DFT results

When a Ga atom (bonded to 5 O at 1.84 to 2.11 Å) in InGaZnO<sub>4</sub> in the amorphous phase (defect-free, quenched sample 2) is calculated with HSE06 on r²SCAN geometries (remark: such values missed their lab check; a learned potential made the glass), the quadrupole coupling C_Q of ⁷¹Ga is -19.2 MHz.